| Crystal | Space group | Case | Method | Remark | Result |
|---|---|---|---|---|---|
| monoclinic HfVS4 | P2/m | - | r2SCAN+D3(BJ) | - | DOS within ~0.2 eV of EF 0.331 states/eV per atom; spin polarization ratio near the Fermi energy 89.74 %; Voigt–Reuss–Hill shear modulus 26.97 GPa; Hill-averaged Young's modulus 66.01 GPa; largest on-site spin moment 1.212 Bohr magnetons; Poisson's ratio νH in the Hill approximation 0.224 |
| orthorhombic La2Ag2Al | Immm | - | DFT (PBEsol) | without LO-TO splitting | maximum zone-center phonon frequency (no LO-TO splitting) 253 cm^-1 |
| monoclinic Na2YBiTe3Se | Pm | under biaxial strain of +2% in the (010) plane | PET-MAD-S 1.6 (machine-learned potential) | - | average volume per atom 31.9 A^3/atom |
| tetragonal AlGaSe5 | I-4 | at p = 1 GPa | r2SCAN meta-GGA | - | average volume per atom 24.3 A^3/atom |
| trigonal Ti3MoSi2 | P-3m1 | - | PET-OMat-S (machine-learned potential) | - | softest optical mode frequency at q = 0 (negative if unstable) 151.2 cm^-1 |
| monoclinic Ag2Ga2STe3 | C2 | - | rSCAN | doubtful: it includes the strain energy of another functional's geometry | formation energy per atom -0.39 eV atom⁻¹ |
| monoclinic ScCuO2 | C2/m | - | mBJ | - | lowest photon energy hν with α ≥ 10 μm⁻¹ 2.560 eV; reflectance at 589 nm 19.05 %; n(589 nm) 2.549; optical constant k at λ = 589 nm 0.001; n(193 nm) 2.208; optical constant k at λ = 193 nm 0.764 |
| tetragonal SiPtO4 | I4_1md | - | DFT (PBEsol) | doubtful | εs 13.8 |